DFT results

Crystal, Case, Method, Remark, Minimum energy thermochemically required for the reaction at 0 K [eV]
gas-phase dissociative electron attachment e⁻ + EtOH → C2H5⁻ + OH, parent molecule: ethanol, PBE0-D3(BJ)//ωB97X-D3(BJ), not checked against measurements, 4.23
dissociative attachment process e + WO2S → O + WOS⁻ in the gas phase, -, PBE0-D3(BJ)//ωB97X-D3(BJ), not checked against measurements, 3.97
dissociative ionization of gas-phase SnCl3Br by electron impact to give SnCl2Br⁺ + Cl + 2e⁻, -, B2GP-PLYP-D3(BJ)//ωB97X-D3(BJ), not checked against measurements, 11.98
the gas-phase dissociative ionization e⁻ + W(C6H6)(CO)2 → W(CO)2 + C6H6⁺ + 2 e⁻, -, ωB97M-V//ωB97X-D3(BJ), not checked against measurements, 12.63
gas-phase dissociative ionization e⁻ + Si(iBu)Cl3 → Si(iBu)Cl2⁺ + Cl + 2 e⁻, -, B2GP-PLYP-D3(BJ)//ωB97X-D3(BJ), not checked against measurements, 11.61
the gas-phase dissociative ionization e⁻ + HC3N → NCCC⁺ + H + 2 e⁻, parent molecule: cyanoacetylene, PBE0-D3(BJ)//ωB97X-D3(BJ), -, 17.20
dissociative attachment process e + CF3O → O + CF3⁻ in the gas phase, parent molecule: trifluoromethoxy radical, ωB97M-V//ωB97X-D3(BJ), not checked against measurements, 2.45
the gas-phase dissociative ionization e⁻ + SeH(NCO) → Se(NCO)⁺ + H + 2 e⁻, -, CCSD(T)//ωB97X-D3(BJ), not checked against measurements, 12.10
the gas-phase ion-pair formation e⁻ + Mo(CO)2(PH3) → Mo(CO)(PH3)⁻ (rearranged) + CO⁺ + e⁻, -, r2SCAN-D4//ωB97X-D3(BJ), not checked against measurements, 14.31
dissociative attachment process e + SeO2Cl2 → O⁻ + SeOCl2 in the gas phase, -, r2SCAN-D4//ωB97X-D3(BJ), not checked against measurements, 0.81
gas-phase dissociative ionization e⁻ + Te(iPr)Cl → TeCl⁺ + iPr + 2 e⁻, -, PBE0-D3(BJ)//ωB97X-D3(BJ), not checked against measurements, 10.88
gas-phase dissociative electron attachment e⁻ + Rh(acac)(C2H4) → Rh(C2H4) + acac⁻, acac: acetylacetonato, r2SCAN-D4//ωB97X-D3(BJ), not checked against measurements, 0.92